FeB3 (P-6m2), dilute Cu solute by r2SCAN => B-site substitutional solution enthalpy of Cu 2.87 eV, enthalpy of solution of Cu substituting for B at the solubility limit 2.87 eV, relaxation volume of Cu on the B site 7.4 Å3
Co7Si18 (C2/m) by r2SCAN => volumetric mass density 4.66 g/cm³, signed distance to the hull of all other phases (positive above) 83 meV atom⁻¹, E_coh per atom 4.94 eV atom⁻¹, N(EF) 0.28 per eV per atom
Ag3SbS4 (C2) by DD-RSH-CAM with spin-orbit coupling => offset of the lowest direct gap above the band gap calculated with DD-RSH-CAM 0.00 eV
In4GeTe3S (Pa-3) by r2SCAN+rVV10 => net spin moment 0.0 μ_B/atom
Hf12O23 (P1) by r2SCAN => volumetric mass density 10.08 g/cm³, signed distance to the hull of all other phases (positive above) 31 meV atom⁻¹, E_coh per atom 7.77 eV atom⁻¹
MgTi3C2N2 (R-3m) by r2SCAN => bulk modulus B 237 GPa
zircon-type TaBO4 by an optimally tuned hybrid (PBE-based, with a spin-orbit correction) => calculated lowest direct band gap minus fundamental band gap from the optimally tuned hybrid 0.05 eV
RaHfN2 (Pna21) by r2SCAN => high-frequency dielectric constant 5.70, frequency of the softest optical mode at the Brillouin-zone center 45 cm-1, highest optical phonon frequency for q → 0 including the nonanalytic term 838 cm-1
CoNi2Al3Si4 (I4/mmm), interstitial H by r2SCAN => net spin moment change of the simulation cell after inserting one hydrogen atom 0.00 μ_B
monoclinic Y2O3 (C2/m) by r2SCAN => formation energy -3.8 eV atom⁻¹ [observed: Y2O3 (C): formation enthalpy = -1905.3 kJ/mol (298 K)]
Sr2PaN3 (Fddd) by HSE06 => calculated smallest direct gap 2.37 eV, calculated band gap with SOC 2.21 eV
ZnAlSbTe (Pmn21), (010) face by r2SCAN+rVV10 => surface energy 0.4 J m-2
Li2Ba3Cu2MgGe2SiS12 (P1) by r2SCAN => volumetric mass density 3.50 g/cm³, signed distance to the hull of all other phases (positive above) 46 meV atom⁻¹, E_coh per atom 4.19 eV atom⁻¹
Hf4ZnTl2C2 (R3m) by r2SCAN => formation energy -0.5 eV atom⁻¹
La4Sc4PSe10Br (P1), (011) face by r2SCAN => surface energy 0.6 J m-2
MgZrS2 (P63/mmc) by r2SCAN => rigidity modulus 70 GPa, Young's modulus (Y) 173 GPa
TiW7Se8S8 (P3m1) by r2SCAN+D4 => formation energy -0.8 eV atom⁻¹
rocksalt HfN (Fm-3m) by r2SCAN => volumetric mass density 13.80 g/cm³, signed distance to the hull of all other phases (positive above) 39 meV atom⁻¹, E_coh per atom 7.45 eV atom⁻¹, N(EF) 0.30 per eV per atom [observed: density = 13.9 g/cm³ (cubic), cohesive energy = 7.57 eV per atom (cubic, atomization energy from thermochemical data at 298 K)]
GaAlP2 (I-42d), (102) surface by r2SCAN => surface energy 1.0 J m-2
TaGe (P213) by r2SCAN => net spin moment 0.0 μ_B/atom
InCrO3 (P21/c) by r2SCAN+U => V/N 11 Å³/atom
K16Cd8Te15 (C2) by r2SCAN+rVV10 => net spin moment 0.0 μ_B/atom
BaLa2Fe2O7 (P42/mnm) by r2SCAN+U => bulk modulus B 146 GPa
CsTlMgSnO4 (R3) by HSE06 => formation energy -1.6 eV atom⁻¹
ScTaW2C4 (P63mc) by PBEsol => bulk modulus B 318 GPa
CsPd2As2 (Pnma) by r2SCAN => formation energy -0.5 eV atom⁻¹
TlDyS2 (R-3m) by r2SCAN+rVV10 => bulk modulus B 54 GPa
Ti2HgN (Cmcm), (010) face by r2SCAN => work function Φ 4.7 eV
Ti2FeAl3 (R-3m) by r2SCAN => rigidity modulus 100 GPa, Young's modulus (Y) 236 GPa
Ni3Si (P63/mmc) by r2SCAN => volumetric mass density 8.13 g/cm³, signed distance to the hull of all other phases (positive above) 31 meV atom⁻¹, E_coh per atom 5.06 eV atom⁻¹, N(EF) 0.49 per eV per atom [observed: Ni3Si (Pm-3m): density = 7.857 g/cm³ (X-ray)]
Ca7SnGe12O32 (Cm), gap: HSE06, wavelength: 589, thickness: 500 by r2SCAN with independent particles and HSE06's gap, at long wavelengths => zero-frequency IPA refractive index n(0) 1.87, independent-particle birefringence Δn in the long-wavelength limit 0.030
Zn23Be2S24 (P1) by r2SCAN => ion-clamped dielectric constant (r²SCAN) 5.60